DFT results

HSE run on chalcopyrite CuInS2 (I-42d), Pt substituting for Cu, 25% Pt finished: calculated gap between filled and empty levels = 0.000 eV
DFT-LDA run on ordered GaP0.5As0.25Sb0.25 (No. 6), neutral antimony-on-arsenic antisite, 32 atoms per supercell (remark: doubtful: the k-points may have missed a band edge, or a crossing of bands) finished: calculated gap between filled and empty levels = 0.093 eV